Calculations on NaAgZnSiTe$_4$ (I$\bar{4}$, #82) with PET-OMat-S (machine-learned potential) (remark: doubtful: the cell and its end members may not have kept one structure) yield a Na$_2$ZnSiTe$_4$–Ag$_2$ZnSiTe$_4$ mixing energy (I$\bar{4}$ endmembers as reference) of 3.255 meV/atom.